Simulation summary

| Crystal | Symmetry | Case | Functional | Result |
|---|---|---|---|---|
| LaAuCdSb2 | P3m1 | at the lattice parameters of LaAuZnSb2 | r2SCAN | lowest zone-center optical phonon frequency (negative if imaginary) 49.67 cm-1 |
| CaNi3B | P4mm | - | HSEsol | lowest zone-center optical phonon frequency (negative if imaginary) 167.5 cm-1 |
| D022 TaPt3 | - | - | PBEsol | lowest zone-center optical phonon frequency (negative if imaginary) 117.3 cm-1; phonon resistivity ρph perpendicular to c at T = 300 K 14.41 μΩ-cm; ρph(300 K) along c 9.691 μΩ-cm; λep 0.226; 300 K electron mean free path 12.39 nm |
| Ti3Ag | P4/mmm | - | MACE-MPA-0 (machine-learned potential) | lowest zone-center optical phonon frequency (negative if imaginary) 100.0 cm-1 |